wurtzite GaN, vacancy–Zn complex (V_Ga–Zn_Ga), N↑ − N↓ equivalent to 1 μB at q = +1 and 0 μB at q = 0 by r2SCAN (remark: the same atoms are lower as another defect) → mass-weighted displacement ΔQ between the charge states (+1/0) 1.53 amu^½ Å, largest displacement of an atom between the charge states (+1/0) 0.11 Å